Within r²SCAN, the (11-3) surface of Ti2ON2 (space group P1) is found to have an E_surf of 1.22 J m-2. Ti5N4 (titanium nitride) (space group C2/m) was studied in r²SCAN, where its atomic volume equals 10.5 Å³/atom. Within Boltzmann equation in r²SCAN+U, VO (vanadium monoxide) (space group Pmmn) (remark: without scattering by spins) is found to have a ratio of κph along the most conductive direction to that along the least conductive (300 K, Boltzmann equation, r²SCAN+U) of 1.32, a minimum over directions of the lattice thermal conductivity κl at 300 K from Boltzmann transport using r2SCAN with a Hubbard U correction of 55.59 W/(m K) and an average lattice thermal conductivity at 300 K (r2SCAN+U) of 63.8 W/(m K). Within HSE, MgHg4S5 (magnesium mercury sulfide) (space group I-4m2) is found to have an atomic volume of 25.3 Å³/atom. Pt4V2O9 (platinum vanadium oxide) (space group C2/c) was studied in r²SCAN+U, where its E_form equals -1.19 eV/atom. Within Meep, on r²SCAN with the gap of HSE06, chalcopyrite copper aluminum diselenide is found to have a polarization extinction ratio (PER) of the wire grid at 193 nm of 59.6 dB and a transmission of the wire grid at 193 nm of 16 %. Within r²SCAN+D4, Hf2NbTe2 (space group I4/mmm) is found to have an atomic volume of 24.4 Å³/atom. Within r²SCAN, La(CN2)Br (space group P21/m) is found to have a lattice thermal conductivity along the most conductive direction at 300 K (BTE, r2SCAN) of 4.34 W/(m K).